PBEsol run on La1 Mg1 Sn1 (P6_3/mmc), neutral missing lanthanum atom (VLa) (site 1 of 2), supercell size: 36 atoms finished: electronic density of states near the Fermi level (within about 0.4 eV) = 0.598 states/eV per atom
LDA run on lacunar spinel Ti4GaS8, bromine substitutional on sulfur (BrS) (3-fold site), 12.5% Br-doped finished: electronic density of states near the Fermi level (within about 0.4 eV) = 0.693 states/eV per atom
vdW-DF3-opt1 run on L12 Pt3In, titanium substitutional on indium (TiIn), 1 of 8 replaced finished: electronic density of states near the Fermi level (within about 0.4 eV) = 0.654 states/eV per atom
PBEsol run on La9Al3O2 (P-3m1), C substituting for O, 1 in 4 finished: electronic density of states near the Fermi level (within about 0.4 eV) = 0.927 states/eV per atom